{"formula": "ScPd₃(100) deposited on silicon(100)", "xc": "r²SCAN+rVV10 with HSE06 band edges", "remark": "this method failed a lab check: a barrier's change between two metals on one substrate", "electron injection barrier [eV]": 0.765, "hole injection barrier [eV]": 0.351}
{"formula": "amorphous AlTaO4 on GaN", "xc": "r²SCAN with hybrid band edges", "remark": "a learned potential made the glass; this method failed a lab check: barrier for electrons", "CBO (AlTaO₄ relative to GaN) [eV]": 1.95}
{"formula": "Ni₃Sn₄(100) deposited on cubic zinc sulfide (100)", "xc": "r²SCAN+rVV10 with HSE06 band edges", "remark": "this method failed a lab check: a barrier's change between two metals on one substrate", "electron injection barrier [eV]": 1.54, "hole injection barrier [eV]": 1.86}
{"formula": "Pt(001) on Ca-ended CaSnO3(010) (orthorhombic perovskite structure)", "xc": "r²SCAN+rVV10 with HSE06 band edges", "electron injection barrier [eV]": 1.31}
{"formula": "titanium ditelluride (0001) deposited on cubic zinc sulfide (110), lattice match 3", "xc": "r²SCAN+rVV10 with HSE06 band edges", "remark": "this method failed a lab check: a barrier's change between two metals on one substrate", "electron injection barrier [eV]": 1.62, "hole injection barrier [eV]": 1.79}
{"formula": "gold(110) deposited on aluminum nitride (11-20), lattice match 2", "xc": "r²SCAN+rVV10 with HSE06 band edges", "remark": "this method failed a lab check: a barrier's change between two metals on one substrate", "electron injection barrier [eV]": 3.10, "hole injection barrier [eV]": 2.54}
{"formula": "Re on Si(111)", "xc": "r²SCAN with HSE06 band edges", "electron injection barrier [eV]": 0.554, "hole injection barrier [eV]": 0.565, "observed": "Re on Si: Schottky barrier for electrons = 0.77 eV ((100) face, n-type Si, polycrystalline metal, I-V)"}
{"formula": "monolayer hafnium diselenide on a tungsten(111) electrode", "xc": "r²SCAN+rVV10 with HSE06 band edges", "remark": "this method failed a lab check: a barrier's change between two contacts, against spectra", "electron injection barrier [eV]": 0.255, "hole injection barrier [eV]": 0.881}
{"formula": "P-3m1 Ag2F(10-10) on P42/mnm GeO2(100)", "xc": "r²SCAN+rVV10 with HSE06 band edges", "remark": "this method failed a lab check: a barrier's change between two metals on one substrate", "electron injection barrier [eV]": 0.205, "hole injection barrier [eV]": 3.54}
{"formula": "Ca₅Ge₃ deposited on germanium(001)", "xc": "r²SCAN with HSE06 band edges", "electron injection barrier [eV]": 0.377, "hole injection barrier [eV]": 0.276}
{"formula": "platinum(111) deposited on magnesium tungstate (110), lattice match 3", "xc": "r²SCAN+rVV10 with HSE06 band edges", "remark": "this method failed a lab check: a barrier's change between two metals on one substrate", "electron injection barrier [eV]": 1.67, "hole injection barrier [eV]": 3.14}
{"formula": "zinc deposited on SiGe(001)", "xc": "r²SCAN with HSE06 band edges", "electron injection barrier [eV]": 0.720, "hole injection barrier [eV]": 0.314}
{"formula": "indium(001) deposited on zinc silicon nitride (010)", "xc": "r²SCAN+rVV10 with HSE06 band edges", "remark": "this method failed a lab check: a barrier's change between two metals on one substrate", "electron injection barrier [eV]": 2.05, "hole injection barrier [eV]": 2.83}
{"formula": "Pnma TiB(001) on F-43m AlSb(100)", "xc": "r²SCAN+rVV10 with HSE06 band edges", "remark": "this method failed a lab check: a barrier's change between two metals on one substrate", "electron injection barrier [eV]": 0.548, "hole injection barrier [eV]": 1.01}
{"formula": "tantalum disulfide (0001) deposited on barium oxide (100)", "xc": "r²SCAN+rVV10 with HSE06 band edges", "remark": "this method failed a lab check: a barrier's change between two metals on one substrate", "electron injection barrier [eV]": 2.55, "hole injection barrier [eV]": 0.681}
{"formula": "interface between iridium(001) and niobium pentoxide (100)", "xc": "r²SCAN+rVV10 with HSE06 band edges", "electron injection barrier [eV]": 1.14}